Crystal, Symmetry, Method, Calculated band-gap energy [eV]
ScLuCF₂, #12, rev-vdW-DF2, 0.81